First-principles data

When I4/mmm TiAl3(001) on P-4m2 AlInAs2(001) [zincblende (100)] is calculated with r2SCAN+rVV10, the d$_{min}$ (film–substrate) is 2.53 Å and the interface dipole potential step ΔV is 0.347 eV.
When P63/mmc V2AlC(0001) on F-43m ScNiSb(110) is calculated with r2SCAN+rVV10, the d$_{min}$ (film–substrate) is 2.50 Å and the interface dipole potential step ΔV is 1.07 eV.
When the NiSi$_2$(110)/Ba$_2$SnO$_4$(001) interface is calculated with r2SCAN+rVV10, the d$_{min}$ (film–substrate) is 1.69 Å and the interface dipole potential step ΔV is 2.85 eV.
We ran r2SCAN+rVV10 on Pm-3n W(110) on R-3c Al2O3(01-12) and found that its d$_{min}$ (film–substrate) is 2.18 Å and its interface dipole potential step ΔV is 1.40 eV.
When I41/amd YSi2(001) on Cmc21 ZrGeTe4(010) is calculated with r2SCAN+rVV10, the d$_{min}$ (film–substrate) is 2.72 Å and the interface dipole potential step ΔV is -0.151 eV.
We ran r2SCAN+rVV10 on the Ti$_5$Si$_4$(100)/NiSb(0001) interface and found that its d$_{min}$ (film–substrate) is 2.24 Å.
When Fm-3m BaTe(100) on P41212 SiO2(001) is calculated with r2SCAN+rVV10, the d$_{min}$ (film–substrate) is 2.49 Å.
We ran r2SCAN+rVV10 on the CuInS$_2$(101)/Si(111) interface, lattice match 3 and found that its d$_{min}$ (film–substrate) is 2.19 Å.